Eu2MoO4S2 (space group I-42m) / DFT-PBEsol / calculated gap between the non-4f bands in the Hubbard-I approximation 0.70 eV
Eu2O2Se (space group P-3m1) / DFT-PBEsol / calculated gap between the non-4f bands in the Hubbard-I approximation 1.7 eV